Calculated properties

## triclinic Pd₁₃Ge₂ (space group P1̄, No. 2)
DFT (r2SCAN) results
bulk modulus: 167 GPa

## hexagonal Hf₃Zr₃MnTe₂ (space group P6̄2m, No. 189)
DFT (r2SCAN) results
states at the Fermi level: 0.55 per eV per atom

## monoclinic KTl₂UBr₈ (space group P2/m, No. 10)
r²SCAN+rVV10 shifted to the HSE06 gap results
calculated onset above band gap: 0.10 eV
onset of direct absorption at 10 per μm: 2.19 eV
direct absorption at 589 nm: 9.1 per μm
efficiency of an ideal solar cell 0.5 μm thick by direct absorption: 28.3 %

## triclinic BaWN₃ (space group P1, No. 1)
hybrid DFT (HSE06) results
calculated band gap: 2.34 eV

## trigonal ZnIn₂Se₄ (space group P3m1, No. 156)
r²SCAN+rVV10 results
mean Bader basin volume (Zn): 14.8 Å³
mean Bader basin volume (In): 18.9 Å³
mean Bader basin volume (Se): 32.5 Å³

## monoclinic K₂PbCl₄F₂ (space group C2/m, No. 12)
r²SCAN+rVV10 results
electron density of states mass: 0.75 m_e
effective density of conduction states at 300 K: 1.6e+19 per cm³
distance to the next conduction band: 4.54 eV
hole mass: 1.6 m_e
hole density of states mass: 2.7 m_e
effective density of valence states at 300 K: 1.1e+20 per cm³

## rhombohedral CaMgSbI (space group R3̄m, No. 166)
hybrid DFT (HSE06) results
calculated least direct gap: 2.75 eV
calculated band gap with spin-orbit coupling: 1.85 eV
calculated least direct gap with spin-orbit coupling: 2.53 eV

## NaEuHgSb (space group F-43m)
r²SCAN+rVV10 results
nearest neighbours (Eu–Hg): 3.30 Å
nearest neighbours (Na–Hg): 3.30 Å
nearest neighbours (Na–Sb): 3.30 Å

## monoclinic Na₂CeNdSe₄ (space group P2/m, No. 10)
r²SCAN+rVV10 results
site moments without the 4f moments of Nd (Ce): 1.01 μB

## CrTh2N3 (space group Immm)
DFT (r2SCAN) results
largest spin moment within a sphere: 2.22 μB

## monoclinic KGdSiSe₄ (space group P2₁, No. 4)
hybrid DFT (HSE06) results
calculated band gap: 3.07 eV

## rhombohedral AuGeP (space group R3m, No. 160)
hybrid DFT (HSE06) results
calculated least direct gap: 1.90 eV
calculated band gap with spin-orbit coupling: 1.17 eV
calculated least direct gap with spin-orbit coupling: 1.71 eV

## CsNiTc2O8 (space group P-1)
r²SCAN+U results
plasma frequency: 0.50 eV
rms Fermi velocity: 0.74 ×10⁵ m/s
resistivity times mean free path: 155 ×10⁻¹⁶ Ω m²
lowest plasma frequency: 0.22 eV
highest plasma frequency: 0.74 eV
resistivity times mean free path along best axis: 74.3 ×10⁻¹⁶ Ω m²

## orthorhombic ScRuAl₄ (space group Pmma, No. 51)
DFT (r2SCAN) results
states at the Fermi level per eV per atom of its element (Sc 3d): 0.44
states at the Fermi level per eV per atom of its element (Ru 4d): 0.43
states at the Fermi level per eV per atom of its element (Al 3p): 0.21

## cubic Mg₃ZnTe₄ (space group P4̄3m, No. 215)
r²SCAN+rVV10 results
shear modulus: 15.1 GPa
Young's modulus: 40.3 GPa
Poisson ratio: 0.34
density: 4.20 g/cm³
hydrostatic bulk modulus: 41.5 GPa
universal anisotropy index: 0.84

## orthorhombic KCuRhF₆ (space group Imma, No. 74)
hybrid DFT (HSE06) results
calculated least direct gap: 3.49 eV

## rhombohedral Ba₂Pd₆SnAs (space group R3̄m, No. 166)
DFT (r2SCAN) results
resistivity times mean free path along worst axis: 35.7 ×10⁻¹⁶ Ω m²

## orthorhombic V₅Ru₆In (space group Immm, No. 71)
DFT (r2SCAN) results
resistivity times mean free path along worst axis: 19.7 ×10⁻¹⁶ Ω m²
spin polarisation of current: 42 %

## monoclinic Sm(CN₂)Cl (space group P2₁/m, No. 11)
DFT (r2SCAN) results
electron mass (at 10° from a): 0.83 m_e
electron mass (along b): 2.0 m_e
electron mass (at 10° from the normal to the ab plane): 2.3 m_e

## trigonal Y₃ScC₂Te₂ (space group P3m1, No. 156)
DFT (r2SCAN) results
plasma frequency: 1.73 eV
rms Fermi velocity: 4.54 ×10⁵ m/s
resistivity times mean free path: 79.4 ×10⁻¹⁶ Ω m²
lowest plasma frequency: 1.10 eV
highest plasma frequency: 1.97 eV
resistivity times mean free path along best axis: 62.4 ×10⁻¹⁶ Ω m²

## monoclinic CsScPuBr₆ (space group C2, No. 5)
hybrid DFT (HSE06) results
calculated band gap: 0.85 eV

## rhombohedral Sr₂NiIrZn₆ (space group R3̄m, No. 166)
DFT (r2SCAN) results
quadrupole coupling size (Ni): 1.70 MHz
highest NQR line (Ni): 0.848 MHz
field gradient Vzz (Zn): -12.7 ×10²¹ V/m²
field gradient's asymmetry (Zn): 0.07
quadrupole coupling size (Zn): 37.4 MHz
highest NQR line (Zn): 11.2 MHz

## orthorhombic La₂PdAu₃ (space group Pmm2, No. 25)
DFT (r2SCAN) results
nearest neighbours (Pd–Au): 2.68 Å
nearest neighbours (Au–Au): 2.74 Å
nearest neighbours (La–Pd): 3.16 Å
nearest neighbours (La–Au): 3.21 Å

## triclinic C₁₂H₈Cl₂O₉Pb₂S₂ (space group P1̄, No. 2)
r²SCAN+rVV10 results
nearest neighbours (Pb–O): 2.36 Å